Zr-doped β-Ga₂O₃ (C2/m, 1.67% of Ga sites substituted, 6.3×10²⁰ cm⁻³), periodic array of neutral dopants, site beside 6 O, at the undoped r2SCAN lattice, no spin-orbit coupling | TASK on r2SCAN geometries (remark: the same calculation in HSE06 missed its lab check) | ε_F − ε_v 4.857 eV | blue shift of the absorption edge 0.806 eV | optical (conductivity) effective mass of electrons 0.411 m_e | intraband plasma frequency 1.46 eV
methylated amorphous SiO₂ as a model for SiOCH, with 2.8 Si–CH₃ nm⁻² and 1.4 OH nm⁻², reaction OH* + EtSH → SEt* + H2O (EtSH = ethanethiol), 1.45 nm² cell, gas at 10 Pa | transition-state theory on HSE06-D3(BJ)//r2SCAN+rVV10 (remark: r2SCAN+rVV10 missed its lab check on sticking probabilities; one patch of a glass that a learned potential made; the slab may have a lower form; with estimated vibrations) | activation energy for reaction out of the adsorbed state from the Arrhenius equation at 250 °C 1.65 eV | lg(k/s⁻¹) for the reaction starting from the adsorbed state, 250 °C -4.4 | base-10 logarithm of the reverse rate coefficient in s⁻¹ at 250 °C 3.2 | lg of the reactive collision probability at the surface at 250 °C -14.7
C in place of one Ti atom 4.6 Å below the Si/Ti-terminated C54-TiSi2(131) surface, axes a < b < c, C relaxes off the site | RPBE on rescaled rev-vdW-DF2 geometries (remark: the same calculation in rev-vdW-DF2 missed its lab check on pure metals) | ΔE_f(C_Ti) vs. CH₄(g) − 2 H₂(g) and solid Ti 6.48 eV
amorphous oxide with a metal composition of In:Ga:Zn = 10:1:1, O atom (neighbours In at 2.04 Å (which has 5 O), In at 2.08 Å (6 O), In at 2.09 Å (5 O)), defect-free, quenched sample 4, 1 eV broadening, energy scale calibrated to ZnO's measured peak | r2SCAN with a full core hole (remark: such values missed their lab check; a learned potential made the glass) | 5th peak energy in O K-XANES (of 5 peaks) 544.2 eV
amorphous InGaZnO4 of low density (4.75 g/cm³), O atom (neighbours Zn at 1.94 Å (which has 4 O), In at 2.05 Å (4 O), In at 2.14 Å (5 O); 2.69 Å from the defect) at an O vacancy holding one H (charge +1; as H on metal; the missing O was bonded to 3 In; nearest metals In at 2.0 Å, In at 2.2 Å, In at 2.3 Å, Ga at 3.2 Å and Zn at 3.6 Å) | r2SCAN ΔSCF (remark: not checked against measurements; a learned potential made the glass; without the cell's charged background, about 0.2 eV higher per unit of positive charge) | oxygen 1s core-level binding energy minus its mean value in the film without defects -0.07 eV
Co [Fm3̄m], suspended 0.73 nm diameter [100]-oriented nanowire, 14 atoms per repeat | r2SCAN on rescaled PBEsol geometries (remark: this method missed its lab check on elements' work functions) | work function 3.86 eV
aluminum on the zinc site near the interface of a-Al₂O₃ on a-InGaZn₄O₇, 2.3 Å into the amorphous InGaZn4O7 from interface 1 | TASK (remark: one site in one model; shallow levels aren't counted) | charge state stable throughout the band gap of amorphous InGaZn₄O₇ 1 e
tetragonal (P42/nmc) ZrO2 with N on 1.56% of the anion sites and F on 1.56% of the anion sites, stress-free, Zr32O62NF cell | r2SCAN+rVV10 (remark: not checked against measurements) | Hill average of the bulk modulus, K_H 191 GPa | polycrystalline shear modulus in the Hill approximation 75 GPa